Relaxed structures from a DFT study of As on N's site next to As on N's site in GaN (P63mc)

They can include metastable forms, forms that only their symmetry keeps from distorting, and reference structures, such as a clean host or a free molecule. Many lattices were held, and may come from another functional. Learned potentials proposed many of the starting structures, and made any amorphous part.

A supercell with the defect (2 As, 78 Ga and 76 N atoms, charge +1, net moment 1 μB), relaxed in HSE06:
156
Lattice="11.1438 -2.7574 5.1846 -1.592 -8.2721 10.3692 6.3679 -5.5148 -10.3692" pbc="T T T"
N 7.951 -6.442 -8.428
Ga 6.352 -7.356 -7.799
N 9.558 -7.368 -5.879
N 6.358 -7.342 -5.854
N 12.753 -7.357 -5.826
N 4.743 -4.596 -5.846
Ga 7.966 -6.466 -5.273
Ga 11.14 -6.467 -5.26
Ga 6.385 -9.159 -5.19
Ga 9.561 -9.182 -5.185
Ga 4.781 -6.427 -5.194
N 7.968 -6.479 -3.332
N 11.13 -6.479 -3.323
N 6.32 -3.647 -3.329
N 6.373 -9.186 -3.236
N 9.553 -9.203 -3.237
N 12.734 -9.194 -3.228
N 15.908 -9.193 -3.243
N 4.788 -6.429 -3.234
N 3.173 -3.676 -3.228
Ga 7.969 -4.579 -2.994
Ga 4.783 -10.094 -2.594
Ga 7.96 -10.11 -2.598
Ga 11.146 -10.116 -2.599
Ga 14.327 -10.114 -2.596
Ga 9.548 -7.364 -2.609
Ga 12.712 -7.356 -2.594
Ga 15.892 -7.359 -2.608
Ga 6.383 -7.347 -2.606
Ga 4.78 -4.591 -2.613
As 8.058 -4.621 -0.702
As 11.057 -4.621 -0.695
N 6.343 -12.876 -0.615
N 7.926 -10.157 -0.645
N 4.751 -10.134 -0.645
N 11.166 -10.146 -0.648
N 14.354 -10.124 -0.646
N 9.544 -7.541 -0.646
N 3.192 -7.35 -0.638
N 6.34 -7.419 -0.645
N 12.752 -7.424 -0.634
N 4.732 -4.592 -0.649
N 3.177 -1.844 -0.622
Ga 7.934 -11.97 0.004
Ga 11.141 -11.956 -0.008
Ga 4.765 -11.948 0.032
Ga 14.343 -11.944 -0.007
Ga 9.548 -9.331 -0.007
Ga 12.768 -9.251 -0.003
Ga 6.332 -9.244 -0.012
Ga 4.786 -6.437 0.005
Ga 14.306 -6.435 0.002
Ga 3.141 -3.684 0.007
Ga 1.574 -0.93 -0.004
Ga 11.118 -6.752 0.128
Ga 7.973 -6.748 0.127
Ga 6.151 -3.532 0.102
N 9.553 -14.707 1.944
N 11.148 -11.95 1.943
N 14.337 -11.945 1.946
N 3.18 -9.186 1.948
N 6.356 -9.194 1.935
N 9.557 -9.214 1.941
N 12.749 -9.205 1.95
N 3.18 -3.688 1.948
N 7.951 -11.954 1.955
N 4.759 -11.946 1.97
N 7.962 -6.493 2.039
N 11.134 -6.494 2.039
N 1.596 -6.431 1.956
N 4.781 -6.433 1.958
N 6.331 -3.662 2.01
N 9.549 -3.608 2.163
Ga 6.35 -12.879 2.564
Ga 9.558 -12.869 2.563
Ga 12.745 -12.854 2.578
Ga 4.768 -10.103 2.578
Ga 7.951 -10.1 2.556
Ga 11.153 -10.112 2.579
Ga 14.344 -10.112 2.593
Ga 3.183 -7.351 2.59
Ga 6.341 -7.376 2.631
Ga 12.756 -7.381 2.624
Ga 1.586 -4.593 2.592
Ga 4.75 -4.607 2.624
Ga 7.932 -4.617 2.612
Ga 11.164 -4.617 2.611
Ga 3.18 -1.848 2.554
Ga 6.373 -1.818 2.612
Ga 9.548 -7.405 2.672
N 6.349 -12.871 4.513
N 9.571 -12.872 4.513
N 12.752 -12.87 4.522
N 1.64 -10.098 4.549
N 4.794 -10.091 4.521
N 7.965 -10.062 4.49
N 11.15 -10.091 4.523
N 3.193 -7.342 4.546
N 1.605 -4.562 4.541
N 14.311 -15.605 4.624
N 6.357 -7.357 4.57
N 9.545 -7.367 4.596
N 12.723 -7.366 4.562
N 4.775 -4.598 4.563
N 7.946 -4.612 4.558
N 11.138 -4.612 4.557
Ga 7.959 -11.905 5.012
Ga 4.732 -11.93 5.099
Ga 11.18 -11.926 5.108
Ga 12.714 -14.685 5.215
Ga 14.326 -11.944 5.181
Ga 3.232 -9.177 5.186
Ga 6.378 -9.192 5.187
Ga 9.558 -9.203 5.196
Ga 12.743 -9.198 5.192
Ga 1.635 -6.377 5.187
Ga 4.778 -6.431 5.199
Ga 7.95 -6.442 5.202
Ga 11.136 -6.444 5.197
Ga 6.368 -3.68 5.192
Ga 9.539 -3.686 5.176
N 7.96 -11.871 6.925
N 11.187 -11.918 7.048
N 3.186 -9.186 7.138
N 6.368 -9.193 7.141
N 9.559 -9.195 7.148
N 1.59 -6.432 7.138
N 4.772 -6.44 7.143
N 7.957 -6.439 7.148
N 11.143 -6.437 7.14
N 12.707 -14.693 7.159
Ga 9.54 -12.851 7.385
Ga 12.729 -12.853 7.772
Ga 1.617 -10.121 7.804
Ga 4.777 -10.111 7.763
Ga 7.964 -10.108 7.761
Ga 11.152 -10.11 7.771
Ga 6.366 -7.351 7.775
Ga 9.554 -7.35 7.774
Ga 0.001 -7.326 7.815
Ga 3.181 -7.348 7.776
N 4.737 -10.042 9.726
N 11.19 -10.037 9.733
N 7.968 -9.904 9.724
N 3.165 -7.334 9.728
N 6.364 -7.313 9.724
N 9.58 -7.305 9.725
Ga 3.146 -9.149 10.367
Ga 6.326 -9.111 10.371
Ga 9.607 -9.103 10.379
Ga 11.366 -11.794 10.483
Ga 7.963 -11.498 10.703
N 6.37 -9.185 12.325
N 9.554 -9.183 12.336
N 11.176 -11.929 12.392
Ga 7.958 -10.02 13.085
